1. Ca3Al2P4 (C2/c), Pb substituting for Al, 1 in 8: N12 net spin magnetic moment per cell 0.978 μB, max. atomic spin moment ms 0.112 μB